Calculated properties

Calculations on Ba2MgCd4Al3 in P-4m2, #115 with WC yield an electronic density of states near the Fermi level (within about 0.2 eV) of 0.615 states/eV per atom.

With PET-MAD-S 1.6 (machine-learned potential), we obtain for NaCu2SbS4 in I-42m, #121 an atomic volume of 21.6 Å^3/atom.